Simulation summary

formula  space group  functional  calculated band gap [eV]
CdAl₂SeTe₃  P1, #1  HSE06  2.5
ZrCu₄ZnAl₂  P4/mmm, #123  PBEsol  0.0